Calculated properties

With DFT (PBEsol), we obtain for the (10-10) surface of Co3PtNi3 (space group P63/m) (11.5 Å film) an E_vac − E_F of 4.7 eV.
With EAM (force field), we obtain for the (100) surface of FeCo3Pd3 (space group Imm2) (4.0 Å film) a γ_surf of 2.0 J m⁻².
With r2SCAN meta-GGA, we obtain for P replacing S (next to 1 Ca and 5 Sr) in ordered Sr₀.₇₅Ca₀.₂₅S (space group Cmmm) (1 in every 16 substituted) a total spin moment per cell of 1 μB.
Calculations on a neutral C-on-Bi antisite defect in MgLa₂CBi (space group P4/mmm) (40-site supercell, all Δμ = 0 relative to the elemental phases) with DFT (PBEsol) (remark: doubtful) yield a formation energy E_f of 4.8 eV.
With HSE06 hybrid DFT, we obtain for vanadium replacing Nb in RhNb₄Ti₄ (space group I4/mmm) (1 in every 12 substituted) a substitutional energy of 0.1 eV.
Calculations on the (110) surface of VW3 (space group Fm-3m) (4.4 Å film) with PBEsol+DMFT yield a computed VBM–CBM gap of 0.0 eV.
Experimentally, CeCu2In (Fm-3m) has an ordered moment of 0.1 μB (for Ce). Calculations on CeCu2In (space group Fm-3m) with r2SCAN meta-GGA (remark: doubtful) yield a spin polarization ratio near the Fermi energy of 47.83 % and a highest spin magnetic moment among all atomic sites of 0.748 μB.
Calculations on Ta replacing Fe in tetragonal iron disilicide (1 in every 8 substituted) with DFT (PBEsol) yield a substitutional energy of 2.7 eV.